{"compound": "clean TiN(100) surface", "system": "H2 adsorbed on a full inhibitor layer of hexamethyldisilazane (bound by SiMe3(NHSiMe3) → Si2C6H18N* + ½ H2; 1.7 per nm²), supercell area of 1.78 nm²", "method": "transition-state theory on rev-vdW-DF2//r2SCAN+rVV10", "remark": "r2SCAN+rVV10 missed its lab check on layers' densities and losses", "log10 of the rate constant of molecular desorption in s⁻¹ (150 °C)": 11.6, "log10 of the rate constant of molecular desorption in s⁻¹ (250 °C)": 11.5, "log10 of the rate constant of molecular desorption in s⁻¹ (350 °C)": 11.5, "log10 of the rate constant of molecular desorption in s⁻¹ (450 °C)": 11.4}
{"compound": "amorphous Al2O3 with 7.2 OH/nm²", "system": "MoOCl4 adsorbed on a full inhibitor layer of butylphosphonic acid (bound by BuPO3H2 + OH* → PC4H10O3* + H2O; 5.4 per nm²), supercell area of 1.11 nm²", "method": "transition-state theory on HSE06-D3(BJ)//r2SCAN+rVV10", "remark": "not checked against measurements; one patch of a glass that a learned potential made; the reference layer relaxed to a lower form; the slab has a lower form; with estimated vibrations", "log10 of the rate constant of molecular desorption in s⁻¹ (250 °C)": 12.3}
{"compound": "amorphous SiO2 with 4.1 OH per nm²", "system": "RuO4 adsorbed on a full inhibitor layer of CF3COOH (bound by CF3COOH + OH* → C2O2F3* + H2O; 3.4 per nm²), 1.45 nm² cell", "method": "transition-state theory on rev-vdW-DF2//r2SCAN+rVV10", "remark": "not checked against measurements; one patch of a glass that a learned potential made; the slab has a lower form; with estimated vibrations", "log10 of the rate constant of molecular desorption in s⁻¹ (150 °C)": 12.9}
{"compound": "amorphous HfO2 with 6.7 OH per nm²", "system": "tetrakis(dimethylamido)hafnium adsorbed on a full inhibitor layer of hexafluoroacetylacetone (enol) (bound by Hhfac + OH* → C5HO2F6* + H2O; 2.5 per nm²), 1.19 nm² cell", "method": "transition-state theory on r2SCAN+rVV10", "remark": "not checked against measurements; one patch of a glass that a learned potential made; with estimated vibrations", "log10 of the rate constant of molecular desorption in s⁻¹ (150 °C)": 12.3}
{"compound": "Si(100) (2×1) reconstructed surface with every dimer atom capped by one H", "system": "Si2H6 adsorbed, supercell area of 1.18 nm²", "method": "transition-state theory on ωB97M-V//r2SCAN+rVV10", "remark": "not checked against measurements", "log10 of the rate constant of molecular desorption in s⁻¹ (150 °C)": 11.0, "log10 of the rate constant of molecular desorption in s⁻¹ (250 °C)": 11.9, "log10 of the rate constant of molecular desorption in s⁻¹ (350 °C)": 12.5, "log10 of the rate constant of molecular desorption in s⁻¹ (450 °C)": 12.9}
{"compound": "bare (111) face of copper", "system": "tetrakis(dimethylamido)hafnium adsorbed on a full inhibitor layer of 1-hexyne (bound by BuCCH → C6H9* + ½ H2; 6.1 per nm²), supercell area of 1.48 nm²", "method": "transition-state theory on optB88-vdW//r2SCAN+rVV10", "remark": "not checked against measurements; with estimated vibrations", "log10 of the rate constant of molecular desorption in s⁻¹ (150 °C)": 12.7}
{"compound": "OH- and NH-terminated β-Si3N4(0001) (6.0 OH/nm², 6.0 NH/nm²)", "system": "tricarbonyl(trimethylenemethane)ruthenium adsorbed on a full inhibitor layer of (dimethylamino)trimethylsilane (bound by SiMe3(NMe2) + H* → SiC3H9* + C2H7N; 2.0 per nm²), supercell area of 1.50 nm²", "method": "transition-state theory on optB88-vdW//r2SCAN+rVV10", "remark": "not checked against measurements; the slab has a lower form; with estimated vibrations", "log10 of the rate constant of molecular desorption in s⁻¹ (150 °C)": 12.2}
{"compound": "bare (110) face of tungsten", "system": "HfI4 adsorbed on a full inhibitor layer of acetic acid (bound by AcOH → C2H3O2* + ½ H2; 7.4 per nm²), less one molecule per cell,, supercell area of 1.48 nm²", "method": "transition-state theory on optB88-vdW//r2SCAN+rVV10", "remark": "not checked against measurements; with estimated vibrations", "log10 of the rate constant of molecular desorption in s⁻¹ (150 °C)": 11.3, "log10 of the rate constant of molecular desorption in s⁻¹ (250 °C)": 12.5}
{"compound": "bare (0001) face of ruthenium", "system": "tricarbonyl(trimethylenemethane)ruthenium adsorbed on a full inhibitor layer of butanethiol (bound by BuSH → C4H9S* + ½ H2; 5.7 per nm²), less one molecule per cell,, supercell area of 1.57 nm²", "method": "transition-state theory on optB88-vdW//r2SCAN+rVV10", "remark": "not checked against measurements; the adsorbed precursor has a lower state, perhaps behind a barrier; with estimated vibrations", "log10 of the rate constant of molecular desorption in s⁻¹ (150 °C)": 10.6, "log10 of the rate constant of molecular desorption in s⁻¹ (250 °C)": 12.0, "log10 of the rate constant of molecular desorption in s⁻¹ (350 °C)": 12.8}
{"compound": "amorphous Ta2O5 with 4.7 OH per nm²", "system": "tricarbonyl(trimethylenemethane)ruthenium adsorbed on a full inhibitor layer of aniline (bound by aniline + OH* → C6H6N* + H2O; 3.9 per nm²), 1.27 nm² cell", "method": "transition-state theory on ωB97M-V//r2SCAN+rVV10", "remark": "not checked against measurements; one patch of a glass that a learned potential made; the slab has a lower form; with estimated vibrations", "log10 of the rate constant of molecular desorption in s⁻¹ (150 °C)": 11.4, "log10 of the rate constant of molecular desorption in s⁻¹ (250 °C)": 12.6}